DFT results

GGA-PBEsol gives tetragonal Cd$_2$AlO$_4$ in I4/mmm, no. 139 a DOS within ~0.2 eV of E$_F$ of 0.924 states/eV per atom.